Computed values

Calculations on CoZnO2 (space group R-3m) (initial space group C2/m) with rigid-ion Morse (force field) yield an energy relative to the P3m1 structure of -66.52 meV/atom.
With DFT (r2SCAN), we obtain for TaSbO5 (space group I4mm) (at 8 GPa) a change in volume of -5.735 %.
Calculations on ordered In0.5Ga0.5P0.5Sb0.5 (space group R3m) with DFT (PBEsol) yield a lowest optical phonon at the zone centre (negative if imaginary) of 46.67 cm⁻¹.
With DFT (PBEsol), we obtain for Lu2CoIn3 (space group P6_3/mmc) (ε_[0001] = +2.4%, uniaxial) a volume of 20.9 Å³/atom.